First-principles data

[PET-OMat-S (machine-learned potential)] Ga3PAs2 in Imm2, #44, neutral native phosphorus interstitial (P_i), 30-site supercell, all Δμ = 0 relative to the elemental phases: ΔE_f = 2.80 eV
[GGA-PBE] Au-Cu compound AuCu in Pmmn, #59, (100) face, t_film = 8.4 Å: electron work function = 4.79 eV
[HSEsol] GeSiO4 in P-421m, (100) surface, 6.5 Å film: IP = 9.84 eV
[GGA-PBE] BaTaS3 in P63/mmc, Nb substituting for Ta, 16.7% Nb (remark: doubtful): density of states within about 0.4 eV of the Fermi energy = 0.270 states/eV per atom